Relaxed structures from a DFT study of interstitial H in amorphous In-Hf-Zn oxide (In:Hf:Zn = 3:1:2)

They can include metastable forms and reference structures, such as a clean host or a free molecule. Learned potentials proposed many of the starting structures, and made any amorphous part.

A periodic cell (HHf10In30O85Zn20, charge -1), relaxed in HSE06:
146
Lattice="12.2257 0 0 0 12.2257 0 0 0 12.2257" pbc="T T T"
Hf 6.865 0.652 0.05
Zn 11.421 2.05 0.129
O 10.634 3.848 0.133
O 4.754 8.014 0.388
In 6.332 6.61 0.493
In 3.114 6.663 0.493
O 7.995 5.217 0.72
Zn 9.318 6.667 0.683
O 10.534 9.43 0.745
O 4.748 5.143 0.765
O 8.787 11.738 0.78
In 2.923 2.964 0.86
In 0.097 4.684 0.909
O 2.915 0.778 1.023
In 8.252 9.704 1.048
O 8.275 2.102 1.153
O 0.885 2.483 1.155
O 2.072 5.024 1.317
In 2.361 9.741 1.255
O 11.338 0.484 1.389
O 11.287 6.538 1.353
O 6.049 0.531 1.873
H 8.997 7.67 2.023
O 0.775 10.75 2.134
Hf 1.022 0.624 2.231
O 4.195 10.221 2.15
In 8.599 3.993 2.283
O 2.709 7.878 2.266
In 9.468 0.781 2.366
Zn 4.866 8.408 2.542
In 4.246 -0.001 2.617
O 6.251 6.962 2.559
Zn 11.249 9.921 2.587
Zn 5.043 4.76 2.665
O 3.503 3.191 2.875
O 12.1 4.439 3.035
O 7.701 9.614 2.984
Zn 6.595 1.759 3.271
O 9.767 2.663 3.279
O 6.706 3.746 3.267
In 11.162 6.33 3.429
In 1.971 4.646 3.454
O 2.449 0.017 3.623
In 7.952 7.48 3.635
O 10.118 11.287 3.646
O 9.176 5.632 3.657
O 10.95 8.375 3.832
O 0.291 1.464 3.957
O 3.763 5.625 3.961
O 8.014 0.705 4.242
O 4.986 1.227 4.3
In 2.498 7.636 4.282
In 11.333 3.111 4.474
O 0.818 6.376 4.517
O 4.566 8.089 4.536
Hf 8.18 10.75 4.629
Zn 11.196 0.057 4.935
Zn 7.272 4.506 4.944
In 3.894 2.83 5.042
Zn 2.084 10.965 4.984
O 6.29 10.974 5.202
O 1.324 9.146 5.299
O 1.953 3.678 5.358
O 6.978 6.399 5.42
O 8.33 8.809 5.394
Zn 5.233 9.447 5.607
In 4.777 6.265 5.747
In 11.576 8.356 5.752
Zn 1.403 1.499 5.895
O 10.503 1.694 5.895
O 5.36 4.116 5.853
O 0.575 11.862 5.901
O 11.409 4.585 5.981
In 5.006 0.112 6.113
Hf 8.412 1.435 6.191
O 3.595 10.419 6.212
O 8.404 3.566 6.253
O 9.013 11.592 6.303
O 2.83 6.906 6.352
O 3.269 1.259 6.495
In 1.156 5.457 6.51
O 9.871 6.98 6.696
O 6.495 1.398 6.928
Hf 7.79 7.574 6.902
Hf 9.857 4.845 7.214
O 6.141 8.681 7.203
In 2.361 8.838 7.181
O 0.308 7.381 7.385
O 10.898 9.543 7.409
Zn 0.07 10.962 7.511
Zn 11.33 1.87 7.675
O 0.99 2.198 7.714
In 6.292 4.234 7.729
O 5.197 6.026 7.838
O 7.958 5.568 7.962
Zn 2.906 0.003 8.173
O 8.627 1.175 8.21
O 4.853 11.919 8.248
O 11.283 0.065 8.439
Zn 5.646 10.16 8.37
O 1.76 10.556 8.378
In 9.4 11.337 8.367
O 10.433 3.379 8.546
O 1.72 4.833 8.458
Hf 10.74 7.871 8.614
O 10.796 5.832 8.763
O 8.577 8.005 8.868
O 7.33 11.114 8.908
Hf 6.48 0.915 9.075
O 2.798 8.143 9.121
O 5.788 2.965 9.207
Hf 1.793 2.964 9.38
In 4.739 7.148 9.506
In 1.57 6.493 9.715
O 2.188 0.897 9.81
Zn 9.431 2.013 9.803
O 12.222 8.229 9.927
O 5.62 8.969 9.947
Zn 0.247 0.356 10.006
In 8.203 6.139 10.048
O 9.674 10.231 10.172
In 7.687 9.52 10.332
In 1.692 9.683 10.343
O 0.211 3.161 10.4
O 8.845 4.106 10.389
Hf 10.899 4.55 10.385
O 7.826 1.262 10.607
O 6.224 5.882 10.606
O 3.405 6.028 10.69
O 5.366 0.456 10.819
O 10.761 1.016 10.885
O 3.149 3.178 11.016
In 5.042 4.057 11.012
O 10.01 6.585 11.036
O 0.272 5.752 11.178
O 0.342 11.032 11.157
Zn 3.46 0.282 11.298
O 3.207 10.528 11.577
Zn 5.006 9.767 11.76
In 10.604 11.306 11.84
Zn 7.856 3.389 11.868
In 11.717 7.828 11.967
O 7.829 8.041 11.955
O 6.744 10.633 11.999
O 1.58 8.275 12.077
O 6.064 2.718 12.176
